Calculated properties

crystal, symmetry, case, theory, remark, result
a W vacancy near the interface of amorphous HfO2 on monolayer WS2, -, "3.1 Å into the monolayer WS2 from interface 2, at a site bonded to 6 S", TASK, one site in one model; the carrier is trapped on other atoms nearby; the same calculation in HSE06 missed its lab check, effective correlation energy U (charge -1) 0.58 eV; effective correlation energy U (charge -2) 0.57 eV
nickel (Ni), Fm-3m, "[11-2]-oriented open step edge on the (111) face, stepped (465) face without reconstruction, monolayer steps, 12.2 Å terrace width, 8-coordinate Ni atom counting bonds up to 2.94 Å", DFT-PBEsol, -, outward displacement from the bulk site (normal to the vicinal surface) -0.08 Å; mean change in its bond lengths from the bulk -1.2 %; centre of its occupied d states (relative to the Fermi level) -1.78 eV; atomic magnetic moment 0.72 μB
gaseous MgHCl, -, name: chlorohydridomagnesium, G0W0@ωB97X-D3(BJ)//ωB97X-D3(BJ), -, "binding energy of occupied level 1 (counted from the highest, with levels of like energy grouped) 11.0 eV"
transition state of the gas-phase ligand exchange Ti(N(CH3)2)4 + SiH(CH3)3 → TiH(N(CH3)2)3 + Si(CH3)3(N(CH3)2), -, singlet-state reaction, ωB97X-D3(BJ), -, Ti-N distance (breaking bond) 2.06 Å; Ti-N Mayer bond order (breaking bond) 0.65; Si-H distance (breaking bond) 1.56 Å; Si-H Mayer bond order (breaking bond) 0.61; Ti-H distance (forming bond) 1.92 Å; Ti-H Mayer bond order (forming bond) 0.28
α-Al2O3, R-3c, "Tc on Al's site, charge +2, spin 1, about C1 symmetry, nucleus: Al with 6 O at 1.81 to 2.04 Å, 2.89 Å from the atom with the most spin", DFT-HSE06, the isotropic part lacks core polarization, isotropic ²⁷Al hyperfine coupling a 8.46 MHz; axial ²⁷Al hyperfine coupling b (A∥ = a + 2b) 1.06 MHz
pristine p(2×2)-reconstructed Ge(100) with buckled dimers, -, "F atom (in F4W; bonded to W; F-W 1.93 Å; one of 2 alike) of the adsorbed product of the step WF5* → WF4* + F* (earlier: WF6 dissociates at its bond to F), coverage 0.78 × 10¹⁴ cm⁻²", PBEsol ΔSCF on r2SCAN+rVV10 geometries, "not checked against measurements; the product may have lower forms; less sure, as electrons probably drifted into a level that the hole pulls down", core-level F 1s binding-energy shift (relative to F bonded to W in gaseous WF6) -4.69 eV
isolated platinum adatom on the (110) surface of molybdenum subjected to 1.5% tensile biaxial strain, -, -, RPBE, the same calculation in r2SCAN+rVV10 missed its lab check on metal adatoms, adsorption energy from the free atom (negative if bound) -5.725 eV
Se on Si's site near the interface of pseudomorphic Si0.75Ge0.25 on Si(001), -, "2.0 Å into the Si from interface 1, at a site bonded to 4 Si, Fermi level at the VBM of Si0.75Ge0.25, against trigonal Se and Si", HISS, one site in one model; not checked against measurements, formation energy (charge +2) 0.47 eV; formation energy (charge +1) 0.98 eV; formation energy (charge 0) 1.88 eV
bare Pt(111), -, "C atom (in C2H5; bonded to 2 H and C, and to Pt of the surface; one of 2 alike) of reacted AlEt3 (split into C2H5Al (on Pt) and 2 × C2H5 (on Pt)), coverage 0.94 per nm²", r2SCAN on r2SCAN+rVV10 geometries, other products may be lower, "Bader charge of C (ground state) -0.04 e; Bader charge of C (with the core hole, counting its charge) -1.03 e; adsorbate's gain of Bader electrons with the core hole (which overstates the charge transfer) 0.82"
wurtzite AlN, P63mc, "Li on Al's site next to Li on Al's site, charge -1, spin 1/2, about C1 symmetry, nucleus: Al with 4 N at 1.86 to 1.95 Å, 1.95 Å from the atom with the most spin", DD-PBE0 on HSE06 geometries, the ground state is unsure, quadrupole coupling eQVzz/h of ²⁷Al 8.13 MHz; net spin on the atom (in its Voronoi cell) 0.006 electrons
Si-Si bond oxidation in an aqueous medium with ClO⁻ as the oxidant (silicon represented by a SiH(SiH3)(OH)-SiH3 cluster), -, "3 additional explicit water molecules, 1 M etchant, single-step oxidation", LC-ωPBE-D3(BJ)/SMD//B3LYP-D4, "this method missed its lab check; the change with temperature is unreliable; only the oxidant's O transfer was searched, and its Cl transfer may be much faster", "log10 of the Eyring rate per bond in s⁻¹ (80 °C, 1 mol/L of etchant) 4.6"
non-polar orthorhombic (Pbcn) ZrO2 with La on 6.25% of the cation sites and Cl on 3.12% of the anion sites, -, "stress-free, one quasi-random Zr30La2O62Cl2 cell", r2SCAN+rVV10, not checked against measurements, shortest edge of the pseudocubic cell 5.117 Å; middle edge of the pseudocubic cell 5.223 Å; longest edge of the pseudocubic cell 5.502 Å
"bare CoSi2(111), ending in a Si-Co-Si trilayer", -, "C atom (bonded to 3 H and N; one of 8 alike) of intact adsorbed Ti(NMe2)4, coverage 0.91 per nm²", PBEsol ΔSCF on r2SCAN+rVV10 geometries, not checked against measurements, "core-level C 1s binding-energy shift (relative to C bonded to 3 H and N in gaseous Ti(NMe2)4, a mean over 8 such atoms, after adding the adsorbate-free surface's work function) -0.22 eV"
wurtzite ZnO, P63mc, "Sb on Zn's site, net spin 1 μB at charge +2 and 0 μB at charge +1", r2SCAN + one-dimensional multiphonon theory with HSE06 coupling, "one charge is never the lowest (negative U); such values missed their lab check badly, and real capture can be far faster", direct multiphonon capture cross-section at 300 K (hole capture at charge +1) 7.6e-20 cm²
"Ge-substituted cubic BN (F-43m) ([Ge] = 2.7×10²¹ cm⁻³, 3.12% of B sites)", -, "periodic charge-neutral doping, pristine r2SCAN lattice constants, SOC not included", LAK on r2SCAN geometries, not checked against measurements, Fermi level above the conduction band edge (undoped host with as many electrons in jellium) 0.725 eV
m-hafnium(IV) oxide, -, "titanium-indium pair (Ti_Hf–In_Hf), net charge -1 e", DFT-r2SCAN, such values missed their lab check, "initial-state O 1s binding-energy shift from the perfect crystal (one atom 4.1 Å from the defect's centre, the higher in value of 2 sorts there) -0.30 eV"
gaseous SiCpMe2, -, name: (cyclopentadienyl)dimethylsilicon, binary-encounter-Bethe (BEB) theory on G0W0 levels//ωB97X-D3(BJ), not checked against measurements, electron energy at the peak of the ionization cross section 68 eV
CO adsorbed on hydroxylated α-quartz SiO2(10-10) (7.6 vicinal SiOH nm⁻²), -, 0.76 intact molecules per nm², RPBE-D3//r2SCAN+rVV10, the same calculation in r2SCAN+rVV10 missed its lab check, adsorption energy (negative if bound) -0.16 eV
baddeleyite (zirconium(IV) oxide), -, "palladium substitutional on zirconium (Pd_Zr), charge -3, spin 1/2, about C1 symmetry, nucleus: Zr with 7 O at 1.96 to 2.31 Å, 3.69 Å from the atom with the most spin", r2SCAN on HSE06 geometries, not checked against measurements, quadrupole coupling eQVzz/h of ⁹¹Zr 24.7 MHz
"SiH2I2* → SiHI2* + H*, Co/Si-terminated CoSi(100), 1.3 iPr-amd nm⁻² precoverage", -, "1.56 nm² cell, iPr-amd: N,N'-diisopropylacetamidinate", RPBE//rev-vdW-DF2, -, activation barrier from the adsorbed reactant 0.24 eV; energy of the transition state relative to the gas-phase reactant 0.03 eV
dissociation of adsorbed AlCl into adsorbed Al and Cl on Al/Rh-terminated RhAl(110) precovered with 8.9 O per nm², -, 1.01 nm² of surface per periodic cell, harmonic transition-state theory on RPBE//rev-vdW-DF2, "the saddle has no imaginary mode on a rigid slab; the surface itself rearranges; the layer rearranges into a higher form than its reference, and a lower one may exist; may include a further rebuilding of the surface; any barrier to entering the layer is left out", "log10 of the reaction probability per collision from the gas (300 °C, if the layer doesn't block it) 0.0"
vapor-phase conversion of Ir(CH2CHCH2)(CO)3 and N2O to IrO(CH2CHCH2)(CO)3 and N2 via oxygen transfer, -, -, r2SCAN-D4//ωB97X-D3(BJ), "the same calculation in ωB97M-V missed its lab check on transition metals' reaction enthalpies; a species has a lower, rearranged form", reaction enthalpy at 298 K 18.6 kJ/mol
niobium trialuminide (NbAl3), I4/mmm, "vacancy-mediated migration of silver, Al-site substitutional–vacancy pair, vacancy also on the Al site", optB86b-vdW on r2SCAN geometries, the same calculation in r2SCAN missed its lab check, activation energy of diffusion at a fixed vacancy concentration 1.56 eV
Si3Ge in the P-4m2 structure with 1.04% substitution of Si by Sb (3.8×10²⁰ cm⁻³), -, "chemically ordered alloy, neutral supercell dopants, site coordinated by 2 Si + 2 Ge, host r2SCAN lattice constants, mm2 site symmetry, SOC neglected", DFT-r2SCAN, "not checked against measurements; another form is close in energy, and other methods may prefer it", shift of the valence band edge on doping (aligned at the host's cores) -0.021 eV; spectral weight kept by the valence band edge 99 %; share of the valence band edge on Sb 1.3 %; shift of the conduction band edge on doping (aligned at the host's cores) -0.036 eV; spectral weight kept by the conduction band edge 99 %; share of the conduction band edge on Sb 1.9 %
amorphous In-Ga-Zn-O (In:Ga:Zn = 2:1:3), -, "In atom (bonded to 5 O at 2.05 to 2.22 Å), defect-free, melt-quenched sample 5", LAK on r2SCAN geometries, "such values missed their lab check, which had only other elements; a learned potential made the glass", quadrupole coupling C_Q of ¹¹⁵In 216 MHz
interstitial H in amorphous In2O3 (in cells of 150 atoms), -, 150-atom sample no. 4, DFT-r2SCAN, "a learned potential made the glass; the activation energy is too high, to judge by measurements on In-Ga-Zn oxides", long-range migration barrier from the deepest site (charge +1) 1.28 eV
diamond cubic elemental silicon, -, "carbon-tin pair (C_i–Sn_Si), N↑ − N↓ equivalent to 1 μB at q = +1 and 0 μB at q = 0", DD-r2SCAN, -, mass-weighted displacement ΔQ between the charge states (+1/0) 0.99 amu^½ Å; largest displacement of an atom between the charge states (+1/0) 0.11 Å
amorphous form of HfF4, -, "ligand transfer F* + SiCl(CH3)3 → Cl* + SiF(CH3)3, which hands Cl to a top Hf atom (originally bonded to 6 F), simulation cell with a 1.39 nm² cross-section parallel to the surface", r2SCAN+rVV10, one site of one small amorphous model, zero-point correction to the activation barrier (from the adsorbed state) -0.02 eV; zero-point correction to the transition-state energy (relative to the separated reactants) -0.01 eV; zero-point correction to the adsorption energy before reaction 0.01 eV; zero-point correction to the reaction energy (from the separated reactants to the separated products) 0.01 eV
indium gallium zinc oxide (InGaZnO4), P2/m, "hydrogen-nitrogen pair (H_i–N_O), ordered-cation cell, O site, neighbours 2 Ga + 2 Zn, d_avg = 2.03 Å, M = 1 μB (q = +3), M = 0 μB (q = +2), metastable at q = +2", HISS, one charge is never the lowest (negative U); the pair isn't bound at some charges, mass-weighted displacement ΔQ between the charge states (+3/+2) 3.71 amu^½ Å; largest displacement of an atom between the charge states (+3/+2) 0.27 Å
cubic gallium monophosphide, -, "vacancy-magnesium pair (Va_Ga–Mg_Ga), ground-state structure at each charge state q", DD-r2SCAN, not checked against measurements, "relaxation volume (charge -2, Fermi level at the valence band top) -12.7 Å³; relaxation volume (charge -2, Fermi level at the conduction band bottom) -7.0 Å³; slope of the formation energy with tensile biaxial strain in the (001) plane (charge -2, Fermi level at the valence band top, minimum over orientations) 15 meV/%; slope of the formation energy with tensile biaxial strain in the (001) plane (charge -2, Fermi level at the valence band top, maximum over orientations) 217 meV/%; slope of the formation energy with tensile strain under uniaxial stress along [110] (charge -2, Fermi level at the valence band top, minimum over orientations) -16 meV/%; slope of the formation energy with tensile strain under uniaxial stress along [110] (charge -2, Fermi level at the valence band top, maximum over orientations) 229 meV/%"
"H_ad–Hf_Mo complex, free-standing 2H-phase MoSe2 single layer", -, -, r2SCAN+rVV10, "the same atoms are lower as another defect; a lower bound, as the guest's own compounds aren't counted; not checked against measurements", "formation energy when neutral (Mo-rich, with Hf from hcp Hf and H from H2 gas) -0.16 eV; formation energy when neutral (Se-rich, with Hf from hcp Hf and H from H2 gas) -2.20 eV"
"O vacancy with 2 neighboring O replaced by 2 N, near the a-HfO2/a-In2O3 interface", -, 1.0 Å into the a-HfO2 from interface 1, HISS, one site in one model; one charge is only metastable; involves a charge at which two N have bonded as N2 or its anion; the defect moves or rebonds away from this site; includes a wider rearrangement of the stack; an unsure charge correction; its depth differs with its charge; the same calculation in HSE06 missed its lab check, transition level above valence band of amorphous In2O3 (+5/+2) 3.29 eV